[HSE06@PBE] W₂Mo₂Te₅Se₃, 2D form (remark: doubtful): EA = 3.3 eV
[LAK] beta-Si3N4 (P63/m), C substituting for N (site 2 of 2), 1 in 24 (remark: doubtful: it includes the strain energy of another functional's geometry): substitution energy = 3.5 eV
[SCAN] tetragonal GeO₂, neutral interstitial oxygen (Oᵢ), (001)-oriented, in-plane biaxial strain of -2%, supercell size 24 atoms: calculated widest band gap in the vicinity of the Fermi level = 2.035 eV, calculated electronic gap between occupied and empty levels = 2.035 eV; vs lab value: undoped GeO2 (rutile, P42/mnm): optical gap 5.35 eV (direct-allowed transition)
[PET-OMat-S (machine-learned potential)] FeCoNiPt (Imm2): polycrystalline shear modulus in the Voigt-Reuss-Hill approximation = 69.17 GPa, Hill-averaged Young's modulus = 183.1 GPa, ω_max(Γ) of the simulation cell = 249.6 cm^-1, excess enthalpy over a mechanical mixture of P4mm FeCoNi₂ and P4mm FeCoPt₂ = -27.09 meV/atom
[DFT-r2SCAN] Hf₃Nb₂C₅ (R3̄m, No. 166), scandium atom occupying a hafnium lattice site (Sc_Hf) (site 1 of 2), doped with 16.7% scandium (remark: doubtful): cell length c = 39.68 Å
[DFT-PBEsol] fluorite-type PtAl₂ (110), 12.6 Å thick film: DOS within ~0.2 eV of EF = 0.426 states/eV per atom
[DFT-PBE] YAlSi (Cmcm): DOS within ~0.2 eV of EF = 0.292 states/eV per atom
[DFT-PBE] RuCo₄Si₁₀ (C2/m, No. 12): DOS within ~0.4 eV of EF = 0.422 states/eV per atom
[PET-OMat-S (machine-learned potential)] Be₃ZnO₄ (Amm2, No. 38), neutral beryllium antisite on the zinc site (Be_Zn), 32-atom cell, chemical potentials of the pure elements: E_f = -3.0 eV
[DFT-PBEsol] ordered MoS₁.₅Te₀.₅, 2D form: EA = 3.9 eV
[MS2] RbNaBeF4 (P63): calculated bandgap energy = 6.7 eV
[DFT-HSE06] BiI3-type VBr₃, 2D form, 1L: highest spin moment of any atom = 1.942 μ_B
[PBE+D3(BJ)] HfZr₂Se₆ (C2/m, No. 12), 2D form, 1L: EA = 5.1 eV
[DFT-HSE06] GeBi₂Te₄ (R3̄m, No. 166), 2D form, 2 layers thick: EA = 4.1 eV
[r2SCAN+D4] BiAlS₃ (P3m1, No. 156), 2D form, 2 layers thick: calculated bandgap energy = 0.7 eV
[r2SCAN+D3(BJ)] WMo₂S₆ (Cm, No. 8), 2D form, 4 layers thick (remark: doubtful): VBM depth below vacuum = 5.3 eV
[DFT-PBE] CaSb₂ (010) (P2₁/m, No. 11), 8.6 Å thick film: surface energy σ = 0.5 J m-2
[revPBE+U] ordered Mg₀.₅Zn₀.₅O (P4/mmm, No. 123): calculated widest band gap in the vicinity of the Fermi level = 1.746 eV, calculated electronic gap between occupied and empty levels = 1.746 eV; vs lab value: Mg0.5Zn0.5O (alloy): band gap 4.5 eV (film)
[DFT-PBEsol] CdSe₂O₅ (001) (C2/c, No. 15), 10.4 Å thick film: ⟨dNN⟩ = 1.770 Å, film thickness measured between the outermost atomic centers = 9.490 Å, minimum nearest-neighbour distance = 1.673 Å
[revTPSS] Hf₂Pt₅NiSi₈ (Pm, No. 6): DOS within ~0.4 eV of EF = 0.485 states/eV per atom
[DFT-PBE] zinc blende Sn₀.₅Ge₀.₅: DOS within ~0.4 eV of EF = 0.069 states/eV per atom
[DFT (LDA)] 3R-MoSSe (R3m), sheet, 1 layer (remark: doubtful: it includes the strain energy of another functional's geometry): heat of formation = -0.9 eV per atom
[DFT-r2SCAN] LiAlSi (P4/nmm, No. 129), neutral lithium antisite on the aluminum site (Li_Al), 24-atom cell, chemical potentials of the pure elements (remark: doubtful): E_f = 0.0 eV
[DFT-PBEsol] ZrV₂CN₂ (112̄0) (P3m1, No. 156), 9.1 Å thick film: DOS within ~0.2 eV of EF = 0.538 states/eV per atom
[MACE-MPA-0 (machine-learned potential)] ZrTiSi4 (Amm2), Al substituting for Si (site 4 of 4), 1 in 20: substitution energy = 0.2 eV
[DFT (LDA)] MoNbO₄ (P4̄2₁m, No. 113): mass density = 6.318 g/cm3, ⟨dNN⟩ = 1.974 Å, a-axis length = 4.867 Å, cell length c = 5.612 Å, average distance between Nb and its 6 nearest neighbours = 2.039 Å
[r2SCAN+SOC] RuCoSi₂, (001)-oriented slab, thickness ≈ 9 Å: calculated bandgap energy = 0.0 eV
[MACE-MPA-0 (machine-learned potential)] NaLiTaNbO₆ (R3, No. 146): volume per atom = 12 Å3/atom
[PBE+D3(BJ)] 1T-HfSe₂ (P3̄m1, No. 164), neutral copper interstitial (Cuᵢ), 27-atom supercell: maximum host-atom displacement = 0.032 Å
[DFT-PBE] Si2N2O (Cmc21), neutral Si vacancy, 30-atom cell: average outward movement of the atoms coordinating the defect site = 0.133 Å, maximum host-atom displacement = 0.305 Å
[DFT-HSE06] CdO (110) (F4̄3m, No. 216), 10.8 Å thick film: calculated bandgap energy = 1.5 eV; vs lab value: bulk CdO (rocksalt, Fm-3m): band gap 0.84 eV (300 K, indirect)
[WC] MoTi (110) (Pm3̄m, No. 221), 4.4 Å thick film: DOS within ~0.2 eV of EF = 1.555 states/eV per atom